Simulation summary

Crystal; Symmetry; Case; Method; Result
Nb1 O4 V1; #113; (100)-oriented surface, slab thickness = 7.1 Å; DFT (PBE); calculated band gap 0.0 eV
ordered SnS1.5Se0.5; #12; ultrathin sheet, 2-layer-thick film; PBE+D3(BJ); E_vac − E_CBM 5.2 eV